Calculated properties

formula	space group	case	functional	work function [eV]
ScTiCo$_2$Si$_2$ (10-1)	P2$_1$/m, #11	-	DFT-r2SCAN	3.53
Os$_2$GaAl$_3$ (100)	C2, #5	-	DFT-r2SCAN	4.75
La$_2$Th (051)	Immm, #71	-	r²SCAN+rVV10	3.22
OsSi$_2$ (11-1)	C2/m, #12	-	DFT-r2SCAN	4.94
Ta3In2C2	P63/mmc	(0001) surface	DFT-r2SCAN	4.17
CrB-type ZrAl	Cmcm	(112) surface	DFT-r2SCAN	3.91
Nb3V2Ge3C	P63/mcm	(10-10) surface	r²SCAN+rVV10	4.86
RuGe (211)	Pm-3m, #221	-	DFT-r2SCAN	4.72
MgPt$_2$Si (10-13)	P6$_3$/mmc, #194	-	DFT-r2SCAN	4.52
FeCo$_2$Si$_3$ (011)	P2$_1$2$_1$2$_1$, #19	-	DFT-r2SCAN	5.10
Zr$_8$C$_5$O$_4$ (30-2)	C2/m, #12	-	DFT-r2SCAN	2.71
La5Si3	I4/mcm	(001) surface	DFT-r2SCAN	3.15
m-Nb$_{12}$O$_{29}$ (20-1)	-	-	DFT-r2SCAN	3.50
Zr$_2$C (01-13)	P-3m1, #164	-	DFT-r2SCAN	3.31
Ti$_2$RuOs (331)	Fm-3m, #225	-	DFT-r2SCAN	4.18
RhCu$_2$Be$_3$ (110)	P4/mmm, #123	-	DFT-r2SCAN	5.00